DFT (r2SCAN) gives the hcp Ru(0001) / D022 Al3Ti(112) junction (listed from the bottom up, matched at 13:3 surface cells, strained by up to 2%, each crystal's close-packed rows turned from the last one's by 21°) (remark: this method missed its lab check; an idealized interface; it has moments that may be an artifact) a work of adhesion between the lower Ru and the upper Al3Ti of 4.13 J/m2. r2SCAN+rVV10 gives the coincidence interface of Cu(111) with N-terminated TiN(111) (matched at 4:3 surface cells, rotated by 30°, TiN strained by -2.4% and -2.4%) (remark: the same calculation in r2SCAN missed its lab check; an idealized interface) a thermodynamic work of adhesion of 2.73 J/m2.